Calculated properties

According to Boltzmann equation in the hybrid HSE06, V2O3F in Cmcm has an off-diagonal share of the lattice thermal conductivity at 300 K in an HSE06 BTE calculation of 3.54 % and an average fractional linewidth Γ/ω at T = 300 K from the HSE06 phonon BTE of 0.97 %.
According to Boltzmann equation in the hybrid HSE06, monoclinic Gd2MoO6 has an off-diagonal share of the lattice thermal conductivity at 300 K in an HSE06 BTE calculation of 23.00 % and an average fractional linewidth Γ/ω at T = 300 K from the HSE06 phonon BTE of 2.70 %.
At the Boltzmann equation in the hybrid HSE06+D3 level, Ge5Te6 in R-3m, No. 166 (remark: relaxed again to a volume 9% smaller than its try's) shows an off-diagonal share of the lattice thermal conductivity at 300 K in an HSE06 BTE calculation of 12.89 % and a HSE06 average phonon linewidth-to-frequency ratio at 300 K of 1.8 %.
According to Boltzmann equation in the hybrid HSE06, matlockite-type BaBrF in P4/nmm has an off-diagonal share of the lattice thermal conductivity at 300 K in an HSE06 BTE calculation of 7.33 %, a ratio of maximum to minimum directional lattice thermal conductivity at 300 K from the Boltzmann transport equation with HSE06 of 1.60, a lattice contribution to the thermal conductivity at 300 K, minimized over direction (Boltzmann equation, HSE06 hybrid functional) of 1.23 W/m-K, an average fractional linewidth Γ/ω at T = 300 K from the HSE06 phonon BTE of 3.60 %, an orientationally averaged κph at T = 300 K from the BTE with HSE06 force constants of 1.72 W/m-K and an average lattice thermal conductivity at 300 K for a grain size of 20 nm (HSE06) of 1.13 W/m-K.